Simulation summary

formula	space group	case	method	remark	result
HfCoSi (hafnium cobalt silicide)	Pnma, orthorhombic	Ag_Hf center, 1 in 8	r2SCAN+SOC	-	density of states within about 0.4 eV of the Fermi energy 0.642 states/eV per atom
Mn23C6 (manganese carbide)	Fm-3m, cubic	Ti_Mn center (12-fold site), 1 in 23	r2SCAN	doubtful	substitution energy E_sub -0.48 eV
HfZr3NbN5 (hafnium zirconium niobium nitride)	I4mm, tetragonal	-	vdW-DF2	doubtful	density of states within about 0.4 eV of the Fermi energy 0.364 states/eV per atom
Mn8Si (manganese silicide)	I4/mmm, tetragonal	(110) face, 10.4 Å film	PBEsol	doubtful	density of states within about 0.2 eV of the Fermi energy 1.153 states/eV per atom; spin polarisation near the Fermi level -6.39 %; largest atomic spin magnetic moment 2.641 μB
Sr2Cu	C2/m	neutral O interstitial, 36-atom cell, Cu-rich	PBEsol	-	formation enthalpy -4.98 eV
CoCu2Al3 intermetallic	P3m1, trigonal	-	PET-OMat-S (machine-learned potential)	-	frequency of the lowest Γ-point optical mode (negative values denote imaginary frequencies) 64.49 cm⁻¹
TaW6	I4/mmm	(100) surface, 6.3 Å film	HSE03	doubtful: it includes the strain energy of another functional's geometry	surface energy γ 4.33 J/m²
ZrPdZn11 intermetallic	P-1, triclinic	V_Zn^0 center (next to 10 Zn), 26-atom cell	r2SCAN+D3(BJ)-ATM	-	density of states within about 0.4 eV of the Fermi energy 0.340 states/eV per atom
SnSi4C2Ge3	Imm2	-	HSE06	doubtful	density of states within about 0.2 eV of the Fermi energy 0.096 states/eV per atom
CaBi2S4 (calcium bismuth sulfide)	-	V_Bi^0 center in a sheet, 28-atom cell	LDA	-	calculated energy gap between occupied and unoccupied states 0.332 eV
Ni3In	P63/mmc	Al substituting for In, 1 in 6	PET-OMat-S (machine-learned potential)	-	substitution energy E_sub -1.19 eV
Y4SeS2	R-3m, rhombohedral	(11-20) face, 9.6 Å film	BEEF-vdW	-	E_vac − E_F 3.07 eV
RbFeO6I	P312, trigonal	-	vdW-DF-cx	-	magnetic moment per atom 0.22 μB/atom
Cs2CuMnI6	I4/mmm	-	SevenNet-0 (machine-learned potential)	-	formation energy -0.94 eV per atom
SrAuSbTe3	P21/m	(010) surface, 11.0 Å film	PBEsol	-	E_vac − E_CBM 3.84 eV
LaIr2B2N	I4/mmm, tetragonal	-	r2SCAN	-	unit-cell parameter a 3.894 Å; c lattice constant 10.13 Å
Cs5Br3I2	C2/m, monoclinic	V_Br^0 center (5-fold site), 30-atom cell, from the pure elements	SevenNet-0 (machine-learned potential)	doubtful: it relaxed to a cell whose proportions differ from the given one's by over 8%	formation enthalpy 2.03 eV
SnZrBr6 (tin zirconium bromide)	R-3, rhombohedral	(11-20) face, 13.6 Å film	PBEsol	doubtful: the cells may differ in a second way, such as a distortion that only some of them made, so their differences needn't come from the stated change	surface energy γ 0.14 J/m²
Sc6ZrS8 (scandium zirconium sulfide)	Fm-3m, cubic	S_i^0 center, 30-atom cell	r2SCAN	-	largest displacement magnitude among host-lattice atoms 0.544 Å
LaPtGe2 (lanthanum platinum germanide)	P21/m, monoclinic	Al_Ge center (3-fold site), 1 in 16	PET-MAD-S 1.6 (machine-learned potential)	-	substitution energy E_sub -0.01 eV
In2Ge (indium germanide)	Fm-3m, cubic	(110) face, 11.9 Å film	WC	doubtful: it includes the strain energy of another functional's geometry	surface energy γ 0.52 J/m²
FeIn2Se4 (iron indium selenide)	I-42m, tetragonal	(101) face, 10.3 Å film	r2SCAN	-	mean nearest-neighbor separation 2.462 Å; film thickness t from the outermost nuclear positions 9.284 Å; shortest interatomic contact 2.369 Å
Ba2Y2Te3SeH2	Fmmm, orthorhombic	-	SG4	-	formation energy -1.27 eV per atom
YbNiAl intermetallic	P31m, trigonal	Sc_Yb center, 1 in 9	PBEsol	doubtful	unit-cell parameter a 6.626 Å; c lattice constant 4.009 Å